DFT results

* yttrium and tantalum co-doped tetragonal-phase HfO2 (P42/nmc), at 6.25% and 6.25% of cation sites, respectively, clamped to the polar phase's (001) plane at -2% biaxial strain, in its own lowest orientation, one quasi-random Hf28Y2Ta2O64 cell: r2SCAN+rVV10 (remark: the tetragonal cell is distorted, and is tetragonal only on average) average bond length of Y 2.294 angstrom